Simulation summary

ordered Ga0.75Al0.25P in I-42m, Mg_Al center
functional: HSE06
(0/−) thermodynamic transition level above the valence band edge: 0.07 eV
(0/−) thermodynamic transition level below the conduction band edge: 2.22 eV

MgZn2(AsO4)2 in P2_1/c, Li_Mg center
functional: HSE06
remark: further charges may be stable
(0/−) thermodynamic transition level above the valence band edge: 0.80 eV
(0/−) thermodynamic transition level below the conduction band edge: 4.09 eV